First-principles data

At the RPBE//rev-vdW-DF2 level, layer of P adatoms on the (111) surface of NiSi with mixed Ni-Si termination (1.16 nm² cell) (remark: not checked against measurements) shows an average formation energy per adsorbate with respect to PH3 and H2 gases, 0.9 adsorbates/nm² of -0.88 eV, an average formation energy per adsorbate with respect to PH3 and H2 gases, 2.6 adsorbates/nm² of -0.85 eV, an average formation energy per adsorbate with respect to PH3 and H2 gases, 5.2 adsorbates/nm² of -0.61 eV, an average formation energy per adsorbate with respect to PH3 and H2 gases, 7.8 adsorbates/nm² of -0.42 eV, an average formation energy per adsorbate with respect to PH3 and H2 gases, 10.4 adsorbates/nm² of -0.24 eV and an average formation energy per adsorbate with respect to PH3 and H2 gases, 13.0 adsorbates/nm² of -0.13 eV.
According to r2SCAN+rVV10//rev-vdW-DF2, an adlayer of RuCp on Ru(10-15) (1.69 nm² cell) (remark: not checked against measurements) has a mean reaction energy per adsorbate for forming the adlayer from Ru(s), CH4(g) and H2(g), at 4.1 nm⁻² of 5.15 eV.
According to RPBE//rev-vdW-DF2, a layer of F adatoms on Si-terminated ZrSi2(021) (lattice parameters c < a < b) (0.92 nm² cell) (remark: not checked against measurements; the surface itself rearranges; lies above a mixture of thinner and denser layers in rev-vdW-DF2) has a mean reaction energy per adsorbate for forming the adlayer from F2(g), at 8.7 nm⁻² of -3.73 eV.
At the optB88-vdW//rev-vdW-DF2 level, an adsorbate layer of SiF on NbSi2(10-12) with Si termination (1.53 nm² cell) (remark: not checked against measurements; the surface itself rearranges; at best metastable in rev-vdW-DF2; lies above a mixture of thinner and denser layers in rev-vdW-DF2) shows an adlayer formation energy per adsorbate at 12.4 nm⁻², from HF(g), SiH4(g) and H2(g) of -1.16 eV.